Simulation summary

Sr2CaBN3 in P4/mmm, (110) surface, 10.4 Å film by PET-OMat-S (machine-learned potential) → E_surf 0.45 J/m²
tetragonal Ba3Mg4La in No. 123, (110) facet, 14.6 Å slab by DFT-r2SCAN → E_surf 0.52 J/m²
Mg3Y3Rh2Zn in P-62m, (10-10) surface, 19.2 Å film by PET-OMAD-S (machine-learned potential) → E_surf 1.13 J/m²
InAl2NP2 in I-4m2, (100) surface, 9.4 Å film by MACE-MPA-0+D3(BJ) (machine-learned potential) → E_surf 0.95 J/m²
tetragonal TaRu2In in No. 123, (110) facet, 4.5 Å slab by r2SCAN+rVV10 → E_surf 2.38 J/m²
tetragonal SrCaCr2O8 in No. 119, (100) facet, 3.7 Å slab by DFT-HSE06 → E_surf 0.29 J/m²
HfAu4Ga in Cmmm, (100) surface, 9.8 Å film by DFT-r2SCAN → E_surf 1.02 J/m²
tetragonal Sc2ZrAl5 in No. 139, (100) facet, 8.2 Å slab by mBEEF (remark: doubtful: it includes the strain energy of another functional's geometry) → E_surf 1.33 J/m²